First-principles data

Compound & Space group & experiment & Theory & Result \\
\hline
Al2Zn7Sr3 & R-3m, #166 & - & r²SCAN & distance between the nearest zinc and aluminum atoms 2.66 Å; nearest-neighbour spacing d(Zn–Zn) 2.81 Å; distance between the nearest strontium and aluminum atoms 3.29 Å; distance between the nearest strontium and zinc atoms 3.29 Å \\
InTe5 & Cm, #8 & - & r²SCAN+rVV10 & imaginary part of the interband dielectric function at 0.5 eV 40; imaginary part of the interband dielectric function at 0.75 eV 36; imaginary part of the interband dielectric function at 1 eV 73; imaginary part of the interband dielectric function at 1.25 eV 67; imaginary part of the interband dielectric function at 1.5 eV 47; imaginary part of the interband dielectric function at 2 eV 26 \\
CuFr3Cl5 & I4/mcm, #140 & - & r²SCAN+rVV10 & Cu 3d PDOS per atom integrated over occupied states 9.3; band center ε_3d − E_VBM of occupied Cu states -2.11 eV; Cl 3p PDOS per atom integrated over occupied states 5.7; band center ε_3p − E_VBM of occupied Cl states -1.55 eV \\
Hg3O2Cl2 & P21/c & - & r²SCAN & electron m* at 7° relative to the a axis 0.21 mₑ; me*[010] 0.29 mₑ; me* at 7° from the ab-plane normal 0.38 mₑ \\
RhAsS & Pca2_1, #29 & RhAsS (phase not stated): band gap = 1.2 eV & HSE06 & computed lowest direct bandgap 2.31 eV; computed fundamental gap including spin–orbit effects 1.84 eV \\
In2Sc2S & R-3m, #166 & - & r²SCAN & S 3p PDOS per atom integrated over occupied states 4.7; barycentre of the filled part of the S 3p band referenced to the Fermi energy -5.46 eV \\
bradleyite (Na3MgCO7P) & - & - & r²SCAN & hole effective mass along the a axis 7.0 mₑ; hole eff. mass (b direction) 11 mₑ; hole effective mass along [001] 30 mₑ \\
NiSc2Ge3 & Cm, #8 & - & r²SCAN & average interband ε₂ between 800 and 2500 nm 44 \\
CdH3SI3 & Pm, #6 & - & r²SCAN+rVV10 shifted to the HSE06 gap & long-wavelength refractive index 2.00; optical permittivity ε_opt 4.02; n at 589 nm 2.09; long-wavelength refractive-index anisotropy 0.125; birefringence at 589 nm 0.149; νd 15 \\
RbGeIBr2 & P2_1/m, #11 & - & HSE06 & computed electronic band gap 3.4 eV \\
In5TlBr6 & C2/m, #12 & - & r²SCAN+rVV10 & valence-band separation Ev1 − Ev2 0.68 eV \\
ABW-type CoCsPO4 & P2_1/c, #14 & - & HSE06 & computed lowest direct bandgap 4.97 eV \\
Zn5Rh6Sb & Immm, #71 & - & r²SCAN & mean Rh Bader volume 16.3 Å^3; mean Zn Bader volume 10.6 Å^3; mean Sb Bader volume 14.9 Å^3 \\
Pt3In2Sn & Cmcm & - & r²SCAN & ε1 at 633 nm -7.4; imaginary permittivity ε″ at 633 nm 12 \\
PtPdSc2Sb2 & Pm, #6 & - & r²SCAN & energy above the convex hull 2 meV/atom; cohesive energy (E_coh) 5.04 eV per atom; density ρ 8.25 g/cc; formation energy with SOC -1.212 eV per atom \\
Sc3SiC & Cmcm, #63 & - & r²SCAN & electronic density of states at the Fermi level N(EF) 0.44 per eV per atom \\
Ni2AgK3F9 & C2/m, #12 & - & r²SCAN+U & energy above the convex hull 15 meV/atom; density ρ 4.07 g/cc \\
TaFeCoIn & F-43m & - & r²SCAN & E_form 0.0 eV per atom \\
Ni3ZrS3 & R-3 & - & HSE06 & computed electronic band gap 0.0 eV \\
Ga2PdSc & Pnma, #62 & - & r²SCAN & Ga 4p PDOS per atom integrated over occupied states 2.3; barycentre of the filled part of the Ga 4p band referenced to the Fermi energy -3.22 eV \\
NpMgKCl6 & P-31c, #163 & - & HSE06 & computed electronic band gap 3.9 eV \\
CrSrF5 & C2/c, #15 & - & r²SCAN+U & elastic stiffness C11 163 GPa; elastic stiffness C12 20.0 GPa; elastic stiffness C13 52.7 GPa; elastic stiffness C22 120 GPa; elastic stiffness C23 48.2 GPa; elastic stiffness C33 108 GPa \\
Nb3HfC2As2 & P3m1, #156 & - & r²SCAN & principal component of the electric field gradient at the hafnium site 4.50 ×10²¹ V/m²; EFG asymmetry parameter η at the Hf site 0.00; Hf quadrupolar coupling magnitude 367 MHz; highest Hf NQR frequency 78.6 MHz \\
Bi2ZnBa & P4/nmm, #129 & - & r²SCAN+rVV10 & ε1 at 633 nm 11; imaginary permittivity ε″ at 633 nm 8.6 \\